compound & method & remark & barrier height Φ$_{Bn}$ [eV] & barrier height Φ$_{Bp}$ [eV] \\
\hline
Pb(100) contact to ML PtS$_2$ & r²SCAN+rVV10 with HSE06 band edges & this method failed a lab check: a barrier's change between two contacts, against spectra & 0.717 & 1.93 \\